Simulation summary

[HSE06 (partly with r²SCAN force constants) + T-matrix and Boltzmann transport] α-gallium(III) oxide (space group R-3c, No. 167), As-on-O substitution (AsO), charge +5, As relaxed off the site, like an interstitial beside a vacancy, no free-carrier scattering, 1e20 defects/cm³ (remark: the same calculation in r2SCAN missed its lab check on dopants that give free carriers; the defect's scattering is probably a little low; rough, as a distortion around the defect is nearly unstable): average phonon-defect scattering rate at 1.5 THz due to force-constant changes only = 150 ns⁻¹, average phonon-defect scattering rate at 2 THz due to force-constant changes only = 200 ns⁻¹, average phonon-defect scattering rate at 3 THz due to force-constant changes only = 350 ns⁻¹, average phonon-defect scattering rate at 4 THz due to force-constant changes only = 260 ns⁻¹, average phonon-defect scattering rate at 6 THz due to force-constant changes only = 270 ns⁻¹, average phonon-defect scattering rate at 8 THz due to force-constant changes only = 280 ns⁻¹
[r²SCAN + T-matrix and Boltzmann transport] gallium nitride, As in an interstitial position (As_{i}), charge +3, no free-carrier scattering, 1e20 defects/cm³ (remark: this method missed its lab check on dopants that give free carriers; the defect's scattering is probably a little low): average phonon-defect scattering rate at 1 THz due to force-constant changes only = 0.41 ns⁻¹, average phonon-defect scattering rate at 1.5 THz due to force-constant changes only = 4.7 ns⁻¹, average phonon-defect scattering rate at 2 THz due to force-constant changes only = 140 ns⁻¹, average phonon-defect scattering rate at 3 THz due to force-constant changes only = 85 ns⁻¹, average phonon-defect scattering rate at 4 THz due to force-constant changes only = 140 ns⁻¹, average phonon-defect scattering rate at 6 THz due to force-constant changes only = 150 ns⁻¹